DFT results

At the ωB97M-V/SMD//B3LYP-D4 level, the aqueous cleavage of the Si-O bond of Si(OSiH3)3-OH (a cluster model of SiO2) by F⁻ (3 further explicit waters, etchant at 1 mol/L, associative path) (remark: this method missed its lab check) shows a free energy of the pre-reaction complex with respect to the isolated reactants at 25 °C of 21.7 kJ mol⁻¹, a Gibbs free energy of the first transition state (Si-F bond formation) relative to the separated reactants at 25 °C of 43.0 kJ mol⁻¹, a G(adduct intermediate) − G(separated reactants) at 25 °C of 26.1 kJ mol⁻¹, a free-energy change from the separated reactants to the second transition state (Si–O bond scission accompanied by hydrogen transfer) at 25 °C of 90.3 kJ mol⁻¹ and a relative free energy of the product complex (PC) at 25 °C, with the sum of the isolated reactants set to zero of 22.7 kJ mol⁻¹.
At the rev-vdW-DF2 level, NH(ads) on Co(0001) (surface cell area 0.85 nm²) (remark: not checked against measurements; lies above a mixture of thinner and denser layers in rev-vdW-DF2) shows an average formation energy per adsorbate at a coverage of 10.6 nm⁻², relative to gas-phase NH3 and H2 of -0.08 eV.
At the HSE06 on r2SCAN+rVV10 geometries level, a slab model of the orthorhombic Pbcn ZrO2 (111) surface (free-standing, 2 cation layers) (Miller indices referred to a 5.0 × 5.6 × 5.2 Å cell, clean surface) (remark: not checked against measurements; the Pbcn crystal isn't quite a minimum; it may have no barrier to the lower form; only metastable; the k-mesh can miss a band edge) shows an E_vac − E_CBM(bulk) averaged over both faces of 1.74 eV.
According to r2SCAN+rVV10, C substituting for N at the 180° domain wall on (10-10) in wurtzite AlN (IDB* boundary (zigzag), defect carrying charge -1, sheet density of one defect per 185 Å², wall translated with a flat profile) (remark: not checked against measurements; uncorrected for its images' field, which can attract the wall) has a barrier to the wall stepping through the defect in the more favourable direction of 5.689 eV, an activation energy for the domain wall to step through the defect (harder direction) of 5.778 eV, an overall energy barrier for the domain wall to pass the defect, easier direction of 6.067 eV and a highest overall energy barrier for domain-wall motion past the defect in the harder direction of 6.089 eV.